Calculated properties

| compound | symmetry | system | method | E(0/1-) - E_VBM [eV] | E_CBM - E(0/1-) [eV] |
|---|---|---|---|---|---|
| Cu₃Ga₃Te₄Se₂ | #5 | substitutional Mg impurity at the Ga site (Mg_Ga), Wyckoff position 4c at (0.04, 0.5, 0.79) | HSE06 | 0.03 | 1.28 |